DFT results

formula & system & functional & remark & surface energy [J/m2] \\
\hline
CaB₂O₄(II) & (100) facet, terminated by CaO (out of CaO₃), with B, 2 O (out of CaO₃), B₂O₂ and CaO₃ beneath & r2SCAN meta-GGA & The electron affinity lies outside the usual range, so it may be wrong & 1.0 \\